First-principles data

We ran r²SCAN+U on potassium scandium chromium oxide (K₂ScCrO₄) (R-3m) and found that its energy of formation is -2.60 eV/atom.
We ran r2SCAN on thorium nickel hydride (ThNi₂H₂) (P6/mmm) and found that its net moment is 0.00 μB/atom.
We ran PBE on Zr5Pt3Sn (P63/mcm) and found that its net moment is 0.00 μB/atom.
When Ca2VBr3Cl3 (P2/m) is calculated with PBE, the net moment is 0.33 μB/atom.
When strontium beryllium nitride (Sr₂BeN₂) (I4/mmm) is calculated with the RPA on formation and cohesion (on PBEsol's orbitals), the formation energy by the RPA is -0.92 eV per atom and the cohesive energy by the RPA is 4.08 eV per atom.
We ran r2SCAN on scheelite-type ScVO4 (I41/a) and found that its shear modulus is 52 GPa and its Young's modulus is 143 GPa.
When Rb2Ta4O11 (P-3m1) is calculated with r2SCAN, the net moment is 0.00 μB/atom.
We ran PBE against the same structure on Zr₂N₂Te (I4/mmm) (compare: structure) and found that its energy in PBE above the lower structure in its try's report is 75 meV per atom.
We ran r2SCAN on Ag₂Ca(CO₃)₂ (R-3) and found that its volume is 12.5 Å³/atom.
We ran PBE0 on Na2Be(CO3)2 (C2) and found that its net moment is 0.00 μB/atom.
When LiBa2Fe2N3 (C2/c) is calculated with r2SCAN, the largest atomic moment is 2.48 μB, the magnetisation is 0.00 T and the lead of parallel spins over the best other order is -432 meV per magnetic atom.
When Ba2MnIF5 (P21/m) is calculated with r2SCAN, the density is 5.01 g/cm³, the energy above competing phases is 22 meV/atom and the cohesive energy is 4.85 eV/atom.
We ran PBE on cesium holmium selenide (CsHoSe₂) (P6₃/mmc) (remark: 4f moments left out) and found that its net moment is 0.00 μB/atom.
We ran r²SCAN+rVV10 on CsMn₂AsS (Cmcm) and found that its volume is 25.0 Å³/atom.
We ran r²SCAN+U on chromium molybdenum oxide (Cr₃MoO₈) (Cmmm) (remark: the magnetic order is undecided) and found that its net moment is 0.67 μB/atom.
We ran r²SCAN+rVV10 on CrSiO₂F₂ (Cmcm) and found that its volume is 12.6 Å³/atom.